{"compound": "Zr6MnCu", "space_group": "Cmmm, #65", "method": "DFT-PBEsol", "mean density of states in a window of roughly ±0.4 eV centred on E_F [states/eV per atom]": 1.044}
{"compound": "MgSc3Pd2", "system": "(110) film, about 12 Å thick, with Cd for the outermost Mg", "method": "GAM", "mean density of states in a window of roughly ±0.2 eV centred on E_F [states/eV per atom]": 1.039}